crystal	symmetry	case	method	remark	result
interstitial O in amorphous In-Ga-Zn oxide (In:Ga:Zn = 10:1:1)	-	-	HSE06 (relaxed in HSE06)	a learned potential made the glass; not checked against measurements, and a related check on crystals missed	σ[ε(0/-2)], site-to-site 0.17 eV; σ[ε(0/-1)], site-to-site 0.37 eV; σ[ε(-1/-2)], site-to-site 0.19 eV; standard deviation of ε(0/-2) − E_VBM across sites 0.15 eV; standard deviation of ε(0/-1) − E_VBM across sites 0.33 eV; standard deviation of ε(-1/-2) − E_VBM across sites 0.22 eV
YAl3N4	Cm	La on Y's site, an ordered alloy	DD-RSH-CAM	less sure for a partly filled d or f shell; a charge may not be stable; the carriers may be the host's own	trap level Et − Ev (+2/+1) 0.02 eV; trap depth Ec − Et (+2/+1) 4.25 eV